First-principles data

solid Fe(C5H4SiMe3)2 (C5H4SiMe3 has SMILES C[Si](C)(C)c1cc[cH-]c1) (molecular crystal, space group P21/c, 2 formula units per primitive cell) was studied in r2SCAN+rVV10//rev-vdW-DF2 (remark: the same calculation in rev-vdW-DF2 missed its lab check on differences between like compounds), where its sublimation enthalpy ΔH_sub at 298 K equals 113.6 kJ mol⁻¹. solid Ba(C5Me5)2(thf)2 (molecular crystal, space group C2/c, 4 formula units per primitive cell) was studied in PBE0-D4//rev-vdW-DF2 (remark: the same calculation in rev-vdW-DF2 missed its lab check on differences between like compounds), where its sublimation enthalpy ΔH_sub at 298 K equals 154.9 kJ mol⁻¹.